DFT results

Crystal  Symmetry  System  Method  Remark  Result
monoclinic LiOH  #11  -  GW (G0W0 from PBEsol)  -  theoretical smallest direct gap 7.549 eV
YbNiSb half-Heusler  -  +2.4% biaxial strain in the (001) plane  GGA-PBEsol  doubtful  strain normal to the (001) plane -0.881 %
orthorhombic Al3SbP2As2  #42  -  PBEsol+SOC  doubtful: it includes the strain energy of another functional's geometry  formation energy -0.2 eV/atom
tetragonal SnWO5  #107  at 6 GPa  B3LYP  -  theoretical smallest direct gap 4.389 eV